- amorphous SiO2 with 2.1 OSiMe3 and 2.1 OH per nm², surface Si atom (bonded to O and 2 C, and to O of the adsorbate; 1.2 Å below the adsorbate-free surface's top heavy atom) beside reacted HCOOH (turned into C2H5O2 (with CH3 from the slab, on Si)), coverage 0.69 per nm²: PBEsol ΔSCF on r2SCAN+rVV10 geometries (remark: its lab check passed, but had no case like this; one small patch, and a learned potential made the glass; the surface is metastable, as it has a lower form; other products may be lower) core-level Si 2p3/2 binding energy (from the vacuum level of the adsorbate-free surface, calibrated to one measured line) 106.15 eV, core-level Si 2p3/2 binding-energy shift (relative to the substrate's own line) -1.98 eV
- clean Si(100)-p(2×2) with buckled dimers, surface Si atom (bonded to 3 Si, and to Cl of the adsorbate; 0.4 Å below the adsorbate-free surface's top heavy atom) beside intact adsorbed Si2Cl6, adsorption density 0.85 nm⁻²: HSE06 ΔSCF on r2SCAN+rVV10 geometries (remark: its lab check passed, but had no case like this; at best metastable, as a reacted form is lower) core-level Si 2p3/2 binding energy (from the vacuum level of the adsorbate-free surface, calibrated to one measured line) 105.37 eV, core-level Si 2p3/2 binding-energy shift (relative to the substrate's own line) 1.08 eV
- clean NiSi(010) surface (indexed in Pnma with b as the shortest axis), surface Si atom (bonded to 4 Ni and Si, and to C of the adsorbate; 0.1 Å above the adsorbate-free surface's top heavy atom) beside intact adsorbed CF2, adsorption density 0.89 nm⁻²: RPBE ΔSCF on r2SCAN+rVV10 geometries (remark: its lab check passed, but had no case like this; the thin slab distorts; the surface is metastable, as it has a lower form; at best metastable, as a reacted form is lower; a bond of the surface opens) core-level Si 2p3/2 binding energy (from the Fermi level, calibrated to one measured line) 99.31 eV, core-level Si 2p3/2 binding-energy shift (relative to the substrate's own line) -0.36 eV
- β-Si3N4(0001) surface with 6.0 NH2 and 6.0 NH groups per nm², surface Si atom (bonded to 3 N, and to O of the adsorbate; 1.5 Å below the adsorbate-free surface's top heavy atom) beside reacted W(CO)6 (turned into C6H2NO6W (with NH2 from the slab, on Si)), adsorption density 0.67 nm⁻²: PBEsol ΔSCF on r2SCAN+rVV10 geometries (remark: its lab check passed, but had no case like this; other products may be lower) core-level Si 2p3/2 binding energy (from the vacuum level of the adsorbate-free surface, calibrated to one measured line) 105.19 eV, core-level Si 2p3/2 binding-energy shift (relative to the substrate's own line) 0.64 eV
- (111)-oriented CoSi2 with a bare surface ending in the atomic planes Si, Co, Si, surface Si atom (bonded to 3 Co and 2 Si, and to N of the adsorbate; 0.1 Å above the adsorbate-free surface's top heavy atom) beside reacted SiH3(NMe2) (split into C2H8NSi (on Co and Si) and H (on Co and Si)), adsorption density 0.91 nm⁻²: PBEsol ΔSCF on r2SCAN+rVV10 geometries (remark: its lab check passed, but had no case like this; other products may be lower) core-level Si 2p3/2 binding energy (from the Fermi level, calibrated to one measured line) 99.70 eV, core-level Si 2p3/2 binding-energy shift (relative to the substrate's own line) 0.13 eV
- Si0.5Ge0.5(100) passivated with OH on the Si end and H on the Ge end of every dimer, switching sides from one dimer to the next in the row, surface Si atom (bonded to O, Si and Ge, and to C of the adsorbate; 1.4 Å below the adsorbate-free surface's top heavy atom) beside reacted InMe3 (split into C2H6In (on Ge and O) and CH3 (on Si)), adsorption density 0.82 nm⁻²: r2SCAN ΔSCF on r2SCAN+rVV10 geometries (remark: its lab check passed, but had no case like this; one random arrangement of the alloy; other products may be lower) core-level Si 2p3/2 binding energy (from the vacuum level of the adsorbate-free surface, calibrated to one measured line) 104.62 eV, core-level Si 2p3/2 binding-energy shift (relative to the substrate's own line) 0.99 eV, initial-state part of the Si 2p3/2 shift (relative to the substrate's own line) 0.33 eV, final-state (screening) part of the Si 2p3/2 shift (relative to the substrate's own line) 0.66 eV